First-principles data

[DFT-HSE06] tetragonal MgCdSSe (P4/mmm): atomic volume = 20.6 A^3/atom
[SevenNet-l3i5 (machine-learned potential)] cubic PdIn (Pm-3m), +0.8% uniaxial deformation along [110]: atomic volume = 18.1 A^3/atom
[HISS] tetragonal AgAuGa2Se4 (I-4): atomic volume = 24.4 A^3/atom
[TM] tetragonal Fr2AgSbBr2Cl4 (I4/mmm): atomic volume = 31.6 A^3/atom
[PET-MAD-S 1.6 (machine-learned potential)] Ca2Sn2GeP (P4mm): atomic volume = 26.7 A^3/atom
[DFT-HSE06] Hf2Ti2Al3 (P6/mmm): atomic volume = 17.6 A^3/atom
[DFT-HSE06] rhombohedral CdZn4O2Te3 (R3m): atomic volume = 22.6 A^3/atom
[DFT-PBEsol] orthorhombic BaTiMnBi2O (Pmmm) (remark: doubtful: it relaxed to a cell whose proportions differ from the given one's by over 8%): atomic volume = 22.8 A^3/atom